DFT results

ThOHCl in R-3m | rVV10 | frequency of the lowest Γ-point optical mode (negative values denote imaginary frequencies) 64.82 cm⁻¹
Mn5SSe3Te in R3m, lattice fixed to that of Zn5SSe3Te | SevenNet-l3i5 (machine-learned potential) | frequency of the lowest Γ-point optical mode (negative values denote imaginary frequencies) 20.18 cm⁻¹
MgHgZn3S5 in R3m | DFT-PBEsol | formation energy from the elements -0.8 eV/atom
K3OI in P4/mmm | DFT-PBEsol | highest zone-center phonon frequency of the computed cell 273.2 cm⁻¹
PtAsO2F6 in Cmmm | DFT-PBEsol | electronic DOS in a window of about ±0.2 eV centered on the Fermi energy 0.543 states/eV per atom | spin polarization near the Fermi level -73.42 % | maximum spin magnetic moment on a single atom 0.364 μ_B
Pd3Ag2AuO6 in P2/m | DFT-r2SCAN | average bond length from Ag to its 4 closest atoms 2.228 Å | average bond length from Au to its 4 closest atoms 2.052 Å
InGaAl2N4 in P-42m, biaxially strained by -1% in the (001) plane | DFT-PBEsol | E_strain 1.771 meV/atom | mean biaxial stress (tension positive) -2.372 GPa
Ca3Al2As4 in C2/c, biaxially strained by +2.4% in the (010) plane | PET-MAD-S 1.6 (machine-learned potential) | average volume per atom 25 Å^3/atom
Ag8BC3 in Pm-3m | DFT-r2SCAN | average volume per atom 15 Å^3/atom
Ti4CO in P2/m | DFT-r2SCAN | formation energy from the elements -1.4 eV/atom
AlInN2 in P-4m2, uniaxial [100] strain of +3% | DFT-r2SCAN | c-axis length 4.623 Å | crystallographic density D_x 5.446 g/cm³ | average nearest-neighbour interatomic distance 1.982 Å | shortest bond length from N to its first coordination sphere 1.919 Å | maximum first-shell bond length around nitrogen 2.152 Å | avg. transverse strain ε_T -0.855 %
AgCuF6 in R-3, (11-20) biaxial strain, ε_∥ = +2.4%, ε_⊥ = 0 | DFT-PBEsol | frequency of the lowest Γ-point optical mode (negative values denote imaginary frequencies) 66.89 cm⁻¹